According to r²SCAN+rVV10, Y2NBr3 (#12) has an atomic volume of 25.4 Å³ per atom.